DFT results

[PBEsol on HSE06 geometries] monoclinic HfO2 (P21/c), C on O's site next to W on Hf's site, charge +1, spin 1/2, on the O site with 4 Hf at a mean 2.20 Å, about C1 symmetry, nucleus: O with 1 W at 1.96 Å and 2 Hf at 2.15 to 2.16 Å, 2.62 Å from the atom with the most spin (remark: this charge is never the stable one): isotropic ¹⁷O hyperfine coupling a = -8.32 MHz, axial ¹⁷O hyperfine coupling b (A∥ = a + 2b) = -5.32 MHz, quadrupole coupling eQVzz/h of ¹⁷O = -2.72 MHz, net spin on the atom (in its Voronoi cell) = 0.033 electrons
[r2SCAN on HSE06 geometries] θ-Al2O3 (C2/m), F on O's site next to Ga on Al's site, charge 0, spin 1/2, on the Al site with 4 O at a mean 1.77 Å and the O site with 3 Al at a mean 1.83 Å, about Cs symmetry, nucleus: O with 2 Al at 1.74 to 1.82 Å and 1 Ga at 1.87 Å, 1.87 Å from the atom with the most spin, mean of 2 alike (remark: this charge is never the stable one; in a test radical the isotropic part was over 25% off the all-electron value): isotropic ¹⁷O hyperfine coupling a = -106 MHz, axial ¹⁷O hyperfine coupling b (A∥ = a + 2b) = -11.4 MHz
[DD-PBE0 on HSE06 geometries] monoclinic ZrO2 (P2_1/c), Mg–Nb defect pair (Mg_Zr–Nb_Zr), charge -2, spin 1/2, about C1 symmetry, nucleus: O with 1 Zr at 1.98 Å, 1 Nb at 1.99 Å and 1 Mg at 2.16 Å, 1.99 Å from the atom with the most spin: isotropic ¹⁷O hyperfine coupling a = 3.98 MHz, axial ¹⁷O hyperfine coupling b (A∥ = a + 2b) = -3.94 MHz, net spin on the atom (in its Voronoi cell) = 0.034 electrons